First-principles data

potassium copper tantalum selenide (K2CuTaSe4) in Fddd by DFT-r2SCAN → net moment 0.00 μB per atom
cadmium zinc tungsten oxide (Cd24Zn7WO32) in Cm by DFT-HSE06 → calculated band gap 0.00 eV